Computed values

We ran r2SCAN on HSE06 geometries on Pd substituting for Al (Pd(Al)) in α-Al2O3 (charge -2, spin 1/2, about C1 symmetry, nucleus: O with 3 Al at 1.75 to 1.87 Å and 1 Pd at 2.13 Å, 2.13 Å from the atom with the most spin) and found that its ¹⁷O quadrupole coupling constant is 2.14 MHz and its Voronoi spin population of the atom is 0.017 electrons.